DFT results

| Compound | Space group | Functional | Remark | Formation energy [eV/atom] |
|---|---|---|---|---|
| GaY2Si2 | P4/mbm, tetragonal | PET-OMat-S (machine-learned potential) | - | -0.72 |
| V2NbC | Cmcm, orthorhombic | r2SCAN+SOC | - | -0.45 |
| kesterite copper cadmium germanium sulfide | - | PBEsol | - | -0.44 |
| ZrScN | P-6m2, hexagonal | LDA | - | -1.54 |
| AlGaNSb | Pmc21, orthorhombic | PBEsol | - | -0.26 |
| Zr2AuAl3 | R-3m | PBEsol | - | -0.65 |
| AuCs3C4N4 | R3c, rhombohedral | r2SCAN+D3(BJ)-ATM | doubtful: it includes the strain energy of another functional's geometry | -0.28 |
| SrCaMgS3 | C2/c | HSE06 | - | -2.01 |
| BiAl2Ni3 | P-6m2, hexagonal | LDA | doubtful: it includes the strain energy of another functional's geometry | -0.29 |
| AlTlCu2SeS3 | P1, triclinic | LDA | doubtful: it includes the strain energy of another functional's geometry | -0.56 |
| MoCu3 | P4/mmm | PBEsol | - | 0.11 |
| Mn2As3P5 | P1, triclinic | HSE06 | - | 0.02 |